DFT results

crystal & symmetry & case & functional & shift of the outer Ru atoms toward the vacuum, relative to the slab midplane [Å] \\
\hline
Ru$_{3}$Ta & Pm$\bar{3}$m & (110)-oriented surface, top layer half a layer of Ru, then TaRu & r²SCAN & -0.17 \\